Task: estimate the transition-state theory on optB88-vdW//r2SCAN+rVV10 (no better than guessing on published processes) result for the initial uptake of SiH4 with no inhibitor on pristine p(2×2) Si(100) with tilted dimers versus an amorphous Al2O3 surface with a coverage of 7.2 OH per nm² (10 Pa precursor partial pressure) (remark: r2SCAN+rVV10 missed its lab check on sticking probabilities; first steps on ideal surfaces, not a film's selectivity; one patch of a glass that a learned potential made; the slab has a lower form; this approach missed its lab check on selectivity; uptake on Al2O3 is rough).
Answer: log₁₀ of the uptake rate on bare Si relative to that on Al2O3 (T = 400 °C) 3.0 and log₁₀ of the uptake rate on bare Si relative to that on Al2O3 (T = 500 °C) 2.5